First-principles data

We ran transition-state theory on r²SCAN+rVV10 on one N2 molecule in non-crystalline MgAl₂O₄ (bottleneck of one cell, d(center–nearest atom) = 1.59 Å in the unperturbed host, guest–host d_min = 2.17 Å for N···Mg) (remark: not checked against measurements; a learned potential made the glass; bonds of the glass change; what the saddle joins is unconfirmed; a lower path may be missing; the top is approximate, as no saddle converged; uncertain by an order of magnitude or more; a real film may be far more permeable) and found that its decimal logarithm of the permeability P (mol m⁻¹ s⁻¹ Pa⁻¹) of that simulation cell in the dilute-gas limit at 25 °C is -80.2, its decimal logarithm of the permeability P (mol m⁻¹ s⁻¹ Pa⁻¹) of that simulation cell in the dilute-gas limit at 200 °C is -56.2 and its decimal logarithm of the permeability P (mol m⁻¹ s⁻¹ Pa⁻¹) of that simulation cell in the dilute-gas limit at 400 °C is -43.9.
We ran DFT (PBEsol) on the band of the C-C stretch of CH bonded to two C and Ru (the lower in wavenumber of 2 such; one mode per cell) at the reacting site after the step O-H* + RuCp2 → O-Ru(C5H5)* + CpH on hydroxylated α-cristobalite SiO₂(101) (single silanols, 4.9 OH/nm²) (computational cell 1.6 nm² in area) (remark: the product may have lower forms) and found that its mean internuclear distance r of the bonds taking part in the stretch is 1.440 Å.
When a C atom (bonded to 2 H, N and C; C-N 1.47 Å, C-C 1.53 Å; one of 3 alike) of intact adsorbed Zr(NEtMe)4 on bare Ru(0001) (coverage 0.63 per nm²) is calculated with PBEsol ΔSCF on r²SCAN+rVV10 geometries (remark: its lab check passed, but had no case like this), the C 1s core-level binding energy relative to E_F (calibrated against one experimental peak) is 285.33 eV.
We ran harmonic transition-state theory on r²SCAN+rVV10//rev-vdW-DF2 on the reaction IrCl(CO)3* → IrCl(CO)2* + CO* on Al/Ir-terminated IrAl(110) precovered with 5.9 CH3 per nm² (1.02 nm² cell) (remark: the same calculation in rev-vdW-DF2 missed its lab check on clean surfaces' barriers; may be too fast, as any rise to the separated fragments isn't counted) and found that its decadic logarithm of the forward rate coefficient in s⁻¹ at 200 °C is 9.2, its decadic logarithm of the forward rate coefficient in s⁻¹ at 300 °C is 9.8, its decadic logarithm of the forward rate coefficient in s⁻¹ at 400 °C is 10.2 and its log10(reaction probability per collision from the gas) at 300 °C, site blocking by the layer ignored is 0.0.
When rutile GeO₂ (P42/mnm) with Mo at 6.25% of the Ge positions and a dopant density of 2.2 × 10²¹ /cm³ (without spin-orbit coupling, periodic arrangement of neutral dopant atoms, undoped bulk r2SCAN cell dimensions) is calculated with HSE06 on r²SCAN geometries (remark: not checked against measurements), the centroid of the second-lowest minority-spin Mo d band in the conduction band, measured from the valence band maximum is 5.45 eV, the E_min − E_VBM of the second-lowest minority-spin Mo d level in the conduction band is 5.37 eV, the upper edge of the second-lowest spin-minority Mo d level lying in the CB, above E_VBM is 5.53 eV, the filling fraction of the second-lowest Mo d level in the conduction band for the minority spin is 0.0 % and the Mo share of the second-lowest minority-spin Mo d level in the conduction band is 72 %.
We ran optB88-vdW on rev-vdW-DF2 geometries on an ordered monolayer of the carboxylic acid C13H23F3O2 (R-COOH → RCOO* + ½ H2, R = 12,12,12-trifluorododecyl) on clean TiN(100) (molecules packed at 3.2 per nm², 2 to a cell) (remark: this kind of calculation missed its lab check; such changes were mostly too negative; noisy by about 0.05 eV) and found that its ΔWF upon coating is 0.90 eV.
When a Pca2_1 Hf₀.₅Zr₀.₅O₂(111) ferroelectric capacitor with Pt(111) electrodes under short-circuit boundary conditions (6 cation planes thick, ordered alloy, fcc Pt strained to fit the film, abrupt single-domain model, polarization counted from cubic fluorite, with 1 O removed for each outermost cation at its top interface, polarized away from the top interface) is calculated with PBEsol on r²SCAN+rVV10 geometries (remark: not checked against measurements; an electrode reconstructed in the reference capacitor; includes any change in the interface's reconstruction), the uncorrected reaction energy for oxygen loss from the stoichiometric interface, referred to O₂ at 0 K is 2.83 eV per O removed.
When the reaction Ni(Cp)* → Ni(cyclo[CCHCHCHCH])* + H* on Al-terminated Ni2Al3(10-11) is calculated with harmonic transition-state theory on rev-vdW-DF2 (remark: this method missed its lab check on barriers), the decadic logarithm of the forward rate coefficient in s⁻¹ at 200 °C is -2.4, the decadic logarithm of the forward rate coefficient in s⁻¹ at 300 °C is 0.2, the decadic logarithm of the forward rate coefficient in s⁻¹ at 400 °C is 2.0 and the log10 of the site-normalized backward rate constant in s⁻¹ at unit coverages, 300 °C is 2.1.